DFT results

Compound  Symmetry  Case  Theory  Remark  Result
Al₄Ga₃LiCa₂  P4̄m2, no. 115  keeping the Ca₂CuGa₃Al₄ lattice  DFT-PBEsol  -  density of states within about 0.2 eV of the Fermi energy 0.229 states/eV per atom; arithmetic mean of the Voigt and Reuss shear moduli 43.06 GPa; VRH Young's modulus 106.2 GPa; stiffness matrix element C11 111.4 GPa; stiffness matrix element C12 41.20 GPa; stiffness matrix element C13 38.57 GPa
Rh₃CaSi₂  P6/mmm, no. 191  -  optB88-vdW  -  density of states within about 0.2 eV of the Fermi energy 0.288 states/eV per atom
Sn₅Ba  P6/mmm, no. 191  -  DFT (LDA)  doubtful  density of states within about 0.2 eV of the Fermi energy 0.424 states/eV per atom
In4GaAs3Sb2  Imm2  -  DFT (LDA)  -  density of states within about 0.2 eV of the Fermi energy 0.550 states/eV per atom
CuNb₆P₂  P6̄2m, no. 189  -  hybrid DFT (HSE06)  -  density of states within about 0.2 eV of the Fermi energy 0.612 states/eV per atom
Al₃Ni₄MgCa₂  P4̄m2, no. 115  uniaxially strained by +1.6% along [001], zero transverse strain  vdW-DF2  doubtful  density of states within about 0.2 eV of the Fermi energy 0.599 states/eV per atom
Ge4SiC  P3m1  at 15 GPa  hybrid DFT (HSE06)  -  density of states within about 0.2 eV of the Fermi energy 0.103 states/eV per atom
Ni₅Ge  Cmmm, no. 65  -  optPBE-vdW  -  density of states within about 0.2 eV of the Fermi energy 1.260 states/eV per atom; spin polarization near E_F -21.67 %; largest atomic spin magnetic moment 0.137 μ_B